TiSnSe4 in P2/m | r2SCAN+rVV10 | bare Drude plasma energy 1.94 eV | minimum Drude plasma frequency over polarization directions 1.40 eV | lowest-energy plasmon 18.40 eV | solar absorptance αs (opaque) 66 % | visible light transmittance of a 10 nm film 52 % | hyperbolic spectral bandwidth Δ(ħω) 0.00 eV
Y2Au2Si3 in Cmcm | r2SCAN | bare Drude plasma energy 2.85 eV | minimum Drude plasma frequency over polarization directions 2.04 eV | lowest-energy plasmon 15.27 eV | solar absorptance αs (opaque) 46 % | visible light transmittance of a 10 nm film 21 % | hyperbolic spectral bandwidth Δ(ħω) 0.00 eV
NpSi in Pnma | r2SCAN | bare Drude plasma energy 2.77 eV | minimum Drude plasma frequency over polarization directions 2.42 eV | lowest-energy plasmon 14.84 eV | solar absorptance αs (opaque) 52 % | visible light transmittance of a 10 nm film 28 % | hyperbolic spectral bandwidth Δ(ħω) 0.00 eV
Sr2MgIn in P4/mmm | r2SCAN | bare Drude plasma energy 3.48 eV | minimum Drude plasma frequency over polarization directions 2.67 eV | lowest-energy plasmon 9.90 eV | plasmonic quality factor −ε1/ε2 at 633 nm 0.37 | solar absorptance αs (opaque) 36 % | visible light transmittance of a 10 nm film 30 %